Calculated properties

Task: estimate the r2SCAN+U result for CaCu$_3$(P$_2$O$_7$)$_2$ (P2$_1$/c).
Answer: E$_{VBM}$ − E$_{VBM}$(opposite spin) 0.11 eV and onset of opposite-spin states above the bottom of the conduction band 0.44 eV

Q: What does DFT (r2SCAN) give for K$_2$F$_{13}$ (P-1)?
A: The E$_{VBM}$ − E$_{VBM}$(opposite spin) is 0.00 eV and the onset of opposite-spin states above the bottom of the conduction band is 0.58 eV.

Task: estimate the DFT (r2SCAN) result for SrTcF$_6$ (R-3).
Answer: E$_{VBM}$ − E$_{VBM}$(opposite spin) 2.46 eV and onset of opposite-spin states above the bottom of the conduction band 1.48 eV

Q: What does r2SCAN+U give for Ca$_2$HfVO$_6$ (P2$_1$/c)?
A: The E$_{VBM}$ − E$_{VBM}$(opposite spin) is 1.59 eV and the onset of opposite-spin states above the bottom of the conduction band is 0.70 eV.

Q: What does r2SCAN+rVV10 give for PuOCl2 (Immm)?
A: The E$_{VBM}$ − E$_{VBM}$(opposite spin) is 1.43 eV and the onset of opposite-spin states above the bottom of the conduction band is 1.35 eV.

Q: What does r2SCAN+U give for Cs$_2$NpO$_2$Br$_4$ (C2/m)?
A: The E$_{VBM}$ − E$_{VBM}$(opposite spin) is 0.02 eV and the onset of opposite-spin states above the bottom of the conduction band is 0.62 eV.

Q: What does DFT (r2SCAN) give for EuYSi2O7 (C2)?
A: The E$_{VBM}$ − E$_{VBM}$(opposite spin) is 0.38 eV and the onset of opposite-spin states above the bottom of the conduction band is 3.85 eV.

Q: What does r2SCAN+rVV10 give for Cs5P2I2 (Cmce)?
A: The E$_{VBM}$ − E$_{VBM}$(opposite spin) is 0.18 eV and the onset of opposite-spin states above the bottom of the conduction band is 1.12 eV.

Task: estimate the r2SCAN+rVV10 result for Cs3Ca2NpS6 (C2/m).
Answer: E$_{VBM}$ − E$_{VBM}$(opposite spin) 0.58 eV and onset of opposite-spin states above the bottom of the conduction band 0.91 eV

Q: What does r2SCAN+U+rVV10 give for KMgVBr$_6$ (C2/c)?
A: The E$_{VBM}$ − E$_{VBM}$(opposite spin) is 0.46 eV and the onset of opposite-spin states above the bottom of the conduction band is 1.25 eV.

Q: What does r2SCAN+U give for NiIrF$_6$ (P-31c)?
A: The E$_{VBM}$ − E$_{VBM}$(opposite spin) is 0.15 eV and the onset of opposite-spin states above the bottom of the conduction band is 2.36 eV.

Task: estimate the r2SCAN+U result for PaV$_3$O$_6$ (R3).
Answer: E$_{VBM}$ − E$_{VBM}$(opposite spin) 0.05 eV and onset of opposite-spin states above the bottom of the conduction band 0.61 eV

Task: estimate the r2SCAN+U result for NaLiPuCl$_5$ (C2/c).
Answer: E$_{VBM}$ − E$_{VBM}$(opposite spin) 1.85 eV and onset of opposite-spin states above the bottom of the conduction band 1.64 eV

Q: What does r2SCAN+U give for CrCmTeO6 (P-31c)?
A: The E$_{VBM}$ − E$_{VBM}$(opposite spin) is 0.30 eV and the onset of opposite-spin states above the bottom of the conduction band is 0.47 eV.

Task: estimate the r2SCAN+rVV10 result for monoclinic Tl2Cr2USe6 (C2/m).
Answer: E$_{VBM}$ − E$_{VBM}$(opposite spin) 0.47 eV and onset of opposite-spin states above the bottom of the conduction band 1.10 eV

Task: estimate the r2SCAN+rVV10 result for Rb$_4$VS$_4$ (P4$_2$/nmc).
Answer: E$_{VBM}$ − E$_{VBM}$(opposite spin) 1.56 eV and onset of opposite-spin states above the bottom of the conduction band 0.74 eV

Q: What does r2SCAN+rVV10 give for C$_7$H$_{14}$CuN$_4$S$_2$ (P2$_1$)?
A: The E$_{VBM}$ − E$_{VBM}$(opposite spin) is 0.15 eV and the onset of opposite-spin states above the bottom of the conduction band is 2.97 eV.

Q: What does r2SCAN+U give for Sr$_2$UPuO$_6$ (P2$_1$/c)?
A: The E$_{VBM}$ − E$_{VBM}$(opposite spin) is 2.54 eV and the onset of opposite-spin states above the bottom of the conduction band is 0.36 eV.

Task: estimate the DFT (r2SCAN) result for RbK2Gd(PO4)2 (P-3m1).
Answer: E$_{VBM}$ − E$_{VBM}$(opposite spin) 0.06 eV and onset of opposite-spin states above the bottom of the conduction band 0.93 eV

Q: What does DFT (r2SCAN) give for Ba$_4$Cr$_2$NbS$_9$ (P321)?
A: The E$_{VBM}$ − E$_{VBM}$(opposite spin) is 0.08 eV and the onset of opposite-spin states above the bottom of the conduction band is 0.02 eV.

Q: What does DFT (r2SCAN) give for rhombohedral GaVMo3S8 (R3m)?
A: The E$_{VBM}$ − E$_{VBM}$(opposite spin) is 0.40 eV and the onset of opposite-spin states above the bottom of the conduction band is 0.62 eV.

Task: estimate the DFT (r2SCAN) result for Rb$_3$K$_2$OsO$_6$ (C2/m).
Answer: E$_{VBM}$ − E$_{VBM}$(opposite spin) 1.44 eV and onset of opposite-spin states above the bottom of the conduction band 0.21 eV

Task: estimate the r2SCAN+rVV10 result for Tl$_2$UPu$_2$S$_6$ (C2/m).
Answer: E$_{VBM}$ − E$_{VBM}$(opposite spin) 1.47 eV and onset of opposite-spin states above the bottom of the conduction band 0.77 eV

Q: What does DFT (r2SCAN) give for BiAm3Sn4O14 (R-3m)?
A: The E$_{VBM}$ − E$_{VBM}$(opposite spin) is 2.27 eV and the onset of opposite-spin states above the bottom of the conduction band is 1.08 eV.

Task: estimate the r2SCAN+rVV10 result for C$_{26}$H$_{38}$N$_4$NiO$_4$ (P-1).
Answer: E$_{VBM}$ − E$_{VBM}$(opposite spin) 0.17 eV and onset of opposite-spin states above the bottom of the conduction band 0.02 eV

Task: estimate the DFT (r2SCAN) result for Rb2AgEuF6 (P-1).
Answer: E$_{VBM}$ − E$_{VBM}$(opposite spin) 0.25 eV and onset of opposite-spin states above the bottom of the conduction band 3.22 eV

Q: What does DFT (r2SCAN) give for Sb$_2$P$_5$O$_{16}$ (Pc)?
A: The E$_{VBM}$ − E$_{VBM}$(opposite spin) is 0.72 eV and the onset of opposite-spin states above the bottom of the conduction band is 3.81 eV.

Q: What does DFT (r2SCAN) give for monoclinic K2Li2US4 (C2/m)?
A: The E$_{VBM}$ − E$_{VBM}$(opposite spin) is 1.73 eV and the onset of opposite-spin states above the bottom of the conduction band is 0.83 eV.

Q: What does DFT (r2SCAN) give for Eu$_2$OsH$_6$ (Fm-3m)?
A: The E$_{VBM}$ − E$_{VBM}$(opposite spin) is 2.38 eV and the onset of opposite-spin states above the bottom of the conduction band is 0.13 eV.

Task: estimate the r2SCAN+U result for Ra$_2$FePuO$_6$ (Fm-3m).
Answer: E$_{VBM}$ − E$_{VBM}$(opposite spin) 0.48 eV and onset of opposite-spin states above the bottom of the conduction band 0.61 eV

Task: estimate the DFT (r2SCAN) result for La$_3$CmO$_7$ (Cmcm).
Answer: E$_{VBM}$ − E$_{VBM}$(opposite spin) 0.77 eV and onset of opposite-spin states above the bottom of the conduction band 1.92 eV

Q: What does r2SCAN+rVV10 give for Cs$_4$CeAc$_3$Se$_8$ (R-3m)?
A: The E$_{VBM}$ − E$_{VBM}$(opposite spin) is 1.46 eV and the onset of opposite-spin states above the bottom of the conduction band is 0.12 eV.